Within ωB97M-V/C-PCM//B3LYP-D4, Si-H bond breaking by aqueous OH⁻ etchant on silicon (SiH(SiH3)(OH)-H cluster model) (microsolvated by 3 extra waters, 1 mol/L etchant, associative route, not the most favorable path found) (remark: this method missed its lab check) is found to have an activation free energy at 25 °C (largest rise from the reactants or any earlier minimum) of 49.6 kJ mol⁻¹.
Within ωB97M-V/C-PCM//B3LYP-D4, the aqueous cleavage of the Si-O bond of Si(OSiH3)(OH)2-OH (a cluster model of SiO2) by F⁻ with NH4⁺ (3 further explicit waters, etchant at 1 mol/L, its parts already together, associative path) (remark: this method missed its lab check) is found to have an activation free energy at 25 °C (largest rise from the reactants or any earlier minimum) of 48.7 kJ mol⁻¹ and a log10 of the per-bond transition state theory rate in s⁻¹ at 25 °C with 1 M preformed etchant complex of 4.3.
the aqueous oxidation of the Ge-Si bond of GeH2(OH)-SiH3 (a cluster model of SiGe) by H2O2 with HCl (3 further explicit waters, etchant at 1 mol/L, its parts already together, multistep oxidation) was studied in PBE0-D3(BJ)/SMD//B3LYP-D4 (remark: this method missed its lab check; ωB97M-V's barriers for Ge and SiGe are far above those from measured etch rates), where its activation free energy at 25 °C (largest rise from the reactants or any earlier minimum) equals 87.5 kJ mol⁻¹ and its log10 of the per-bond transition state theory rate in s⁻¹ at 25 °C with 1 M preformed etchant complex equals -2.5.
the reaction Si(OSiH3)(OH)F-OSiH3 + HF + H3PO4 (aq, Si-O cleavage, SiO2 cluster model) (3 extra explicit H2O, [preassociated etchant] = 1 M, associative mechanism) was studied in r2SCAN-D4/SMD//B3LYP-D4 (remark: this method missed its lab check), where its activation free energy at 25 °C (largest rise from the reactants or any earlier minimum) equals 34.8 kJ mol⁻¹ and its log10 of the per-bond transition state theory rate in s⁻¹ at 25 °C with 1 M preformed etchant complex equals 6.7.
the aqueous Ge–O bond-breaking reaction between H2O and Ge(OH)3-OSiH3 (a molecular model of the oxide of SiGe) (1 further explicit water, in pure water, an alternative to the lowest path found, associative path) was studied in LC-ωPBE-D3(BJ)/SMD//B3LYP-D4 (remark: this method missed its lab check), where its activation free energy at 25 °C (largest rise from the reactants or any earlier minimum) equals 83.1 kJ mol⁻¹.